DFT results

When As_Te in Ga₄Sb₂SnTe in I4̄2m, tetragonal (sublattice concentration 1/4) is calculated with DFT-PBEsol, the theoretical HOMO-LUMO gap is 0.000 eV.
We ran AM05 on Mn2CoAl in F-43m (remark: doubtful: the moment doesn't fit the electron count, so bands are partly filled on this k-mesh) and found that its theoretical HOMO-LUMO gap is 0.000 eV.
When AlAs₂Ga₅N₄ in Cm, monoclinic is calculated with AM05, the theoretical HOMO-LUMO gap is 0.000 eV.
When Ti_Sc in CuO₄Ra₂Sc in P4/mmm, tetragonal (sublattice concentration 1/4) is calculated with DSH, the theoretical HOMO-LUMO gap is 0.000 eV, the net spin magnetic moment per cell is 1 μ_B and the maximum local spin moment is 0.211 μ_B.
When V_Ge⁰ (site 9 of 10) in Ge₅Sn in P1, triclinic (36-site supercell) is calculated with DFT (LDA), the theoretical HOMO-LUMO gap is 0.000 eV.
When CaAuP in P63/mmc is calculated with DFT (LDA), the theoretical HOMO-LUMO gap is 0.000 eV.
We ran DFT-HSE06 on Mg_Zn in BaPbZn in P6₃/mmc, hexagonal (sublattice concentration 1/8) and found that its theoretical HOMO-LUMO gap is 0.000 eV.
We ran DFT (LDA) on S₇SeSn₃Ti in R3m, rhombohedral and found that its theoretical HOMO-LUMO gap is 0.121 eV.
We ran DFT-HSE06 on V_Al⁰ in AlCOY in R3̄m, rhombohedral (32-site supercell) and found that its theoretical HOMO-LUMO gap is 0.000 eV.
We ran DFT-PBEsol on Ba_La (site 2 of 3) in La₇Rh₃ in P6₃mc, hexagonal (sublattice concentration 1/28) and found that its theoretical HOMO-LUMO gap is 0.000 eV.
When V_Sb⁰ (site 4 of 4) in Al₈As₃PSb₄ in Pm, monoclinic (32-site supercell) is calculated with DFT-r2SCAN, the theoretical HOMO-LUMO gap is 0.000 eV.
We ran r²SCAN+rVV10 on Mnᵢ⁰ in I₄Mn in P1̄, triclinic (30-site supercell) and found that its theoretical HOMO-LUMO gap is 0.000 eV.